one Zn adatom at the triangular-microfaceted B step of the Al(111) surface was studied in r2SCAN+rVV10, where its distance to the nearest Al atom (at the step's foot) equals 2.58 Å and its magnitude of its Hirshfeld spin moment (at the step's foot) equals 0.00 μB.
Within CCSD(T)//ωB97X-D3(BJ), the gas-phase dissociative ionization e⁻ + IrF(CO)3 → IrF(CO)2 + CO⁺ + 2 e⁻ (remark: not checked against measurements) is found to have a thermochemical threshold energy at 0 K of 15.32 eV.